Simulation summary

Compound	Symmetry	Case	Method	Remark	Result	measured
CsK3Au2As2	Pm	-	DFT (r2SCAN)	-	lowest Γ-point phonon frequency excluding acoustic modes (imaginary reported as negative) 41.43 cm^-1	-
L21 AlCu2Ti	-	(001)-plane biaxial strain: +1.6%	DFT (PBEsol)	-	lowest Γ-point phonon frequency excluding acoustic modes (imaginary reported as negative) 139.1 cm^-1	-
In2Pd3S2	R-3m, rhombohedral	-	PET-OMAD-S (machine-learned potential)	-	lowest Γ-point phonon frequency excluding acoustic modes (imaginary reported as negative) 50.95 cm^-1	-
Mo4Ti3	R-3m, rhombohedral	-	DFT (PBEsol)	-	lowest Γ-point phonon frequency excluding acoustic modes (imaginary reported as negative) 141.5 cm^-1; phonon-limited in-plane resistivity ρab at 300 K 36.28 μΩ-cm; c-axis electron-phonon resistivity at 300 K 31.88 μΩ-cm; electron-phonon mass enhancement parameter λ 0.868; mean free path of electrons at 300 K 2.514 nm	-
Zn3Hg4Se2Te5	R3m, rhombohedral	(11-20)-plane biaxial strain: +2.4%	Stillinger-Weber (force field)	-	lowest Γ-point phonon frequency excluding acoustic modes (imaginary reported as negative) 19.26 cm^-1	-
Cd2PbS3	Imm2, orthorhombic	+4.5% [001] uniaxial strain	DFT (PBEsol)	-	lowest Γ-point phonon frequency excluding acoustic modes (imaginary reported as negative) 24.33 cm^-1; average high-frequency dielectric constant 6.603; directionally averaged long-wavelength refractive index 2.570	-
ordered Hf0.5Zr1.5Hg	P4mm, tetragonal	same cell size and shape as HfZr3Pt2	PET-OMAD-S (machine-learned potential)	-	lowest Γ-point phonon frequency excluding acoustic modes (imaginary reported as negative) 77.76 cm^-1	-
tetragonal scheelite bismuth vanadate	I41/a, tetragonal	+1% [001] uniaxial strain	r2SCAN+D3(BJ)	-	lowest Γ-point phonon frequency excluding acoustic modes (imaginary reported as negative) 60.64 cm^-1; average high-frequency dielectric constant 6.460; directionally averaged long-wavelength refractive index 2.542; birefringence (ne − no) -0.205	unstrained BiVO4 (phase not stated): refractive index 2.45 (at 670 nm, mean index)
CoBa2O3	Immm, orthorhombic	-	DFT (r2SCAN)	-	lowest Γ-point phonon frequency excluding acoustic modes (imaginary reported as negative) 89.04 cm^-1	-
B20 CoGe	P213	-	DFT (PBEsol)	-	lowest Γ-point phonon frequency excluding acoustic modes (imaginary reported as negative) 143.1 cm^-1	-
Sr2RuGa	R3m	-	DFT (r2SCAN)	-	lowest Γ-point phonon frequency excluding acoustic modes (imaginary reported as negative) 71.31 cm^-1	-
AlB5N6	P3m1, trigonal	(0001)-plane biaxial strain: +1.5%	DFT (r2SCAN)	-	lowest Γ-point phonon frequency excluding acoustic modes (imaginary reported as negative) 164.6 cm^-1; direction-averaged lattice contribution to the thermal conductivity at 300 K 158.8 W/(m·K); lattice thermal conductivity perpendicular to the c axis at 300 K 201.3 W/(m·K); direction-averaged lattice contribution to the thermal conductivity at 300 K with every element isotopically pure 192.2 W/(m·K)	-
Hf3Sb	Pm-3n, cubic	-	DFT (PBEsol)	-	lowest Γ-point phonon frequency excluding acoustic modes (imaginary reported as negative) 75.83 cm^-1	-
α-vanadium pentoxide	-	(100)-plane biaxial strain: +1.5%	r2SCAN+D3(BJ)	-	lowest Γ-point phonon frequency excluding acoustic modes (imaginary reported as negative) 68.17 cm^-1; average high-frequency dielectric constant 5.061; directionally averaged long-wavelength refractive index 2.250	unstrained V2O5 (Pmmn): electronic permittivity 4, refractive index 2.42
BiSbV2O8	P2, monoclinic	+4.5% (100) biaxial strain, out-of-plane dimension fixed	DFT (r2SCAN)	-	lowest Γ-point phonon frequency excluding acoustic modes (imaginary reported as negative) -90.41 cm^-1; average high-frequency dielectric constant 4.069; directionally averaged long-wavelength refractive index 2.017	-
Mg5Cd2Te7	R3m, rhombohedral	-	DFT (r2SCAN)	-	lowest Γ-point phonon frequency excluding acoustic modes (imaginary reported as negative) 17.94 cm^-1	-
ordered Mg0.5Zn0.5S0.75Te0.25	R3m, rhombohedral	+1.5% (0001) biaxial strain, out-of-plane dimension fixed	DFT (PBEsol)	-	lowest Γ-point phonon frequency excluding acoustic modes (imaginary reported as negative) 31.86 cm^-1	-
SnSc2Te4	Cmmm, orthorhombic	-	DFT (r2SCAN)	-	lowest Γ-point phonon frequency excluding acoustic modes (imaginary reported as negative) 54.85 cm^-1	-
Mn4Fe	I4/m, tetragonal	-	DFT (r2SCAN)	not the ground state; doubtful	lowest Γ-point phonon frequency excluding acoustic modes (imaginary reported as negative) 177.1 cm^-1	-
sudovikovite (platinum diselenide)	-	+1% [11-20] uniaxial strain	DFT-LDA	doubtful: it relaxed to a cell whose proportions differ from the given one's by over 8%	lowest Γ-point phonon frequency excluding acoustic modes (imaginary reported as negative) 160.7 cm^-1	-
Ga2V2Y	I4/mmm, tetragonal	under 5 GPa pressure	PET-OMat-S (machine-learned potential)	-	lowest Γ-point phonon frequency excluding acoustic modes (imaginary reported as negative) 141.1 cm^-1	-
ordered Rb0.75K0.25I	Cmmm, orthorhombic	-	r2SCAN+D3(BJ)-ATM	-	lowest Γ-point phonon frequency excluding acoustic modes (imaginary reported as negative) 25.17 cm^-1; average high-frequency dielectric constant 2.700; directionally averaged long-wavelength refractive index 1.643	-
NiPdIn2	P4/mmm, tetragonal	-	PET-OMat-S (machine-learned potential)	-	lowest Γ-point phonon frequency excluding acoustic modes (imaginary reported as negative) 51.05 cm^-1	-
zinc-blende BeS	F-43m	-1% biaxial strain in the (110) plane	DFT (r2SCAN)	-	lowest Γ-point phonon frequency excluding acoustic modes (imaginary reported as negative) 569.4 cm^-1	-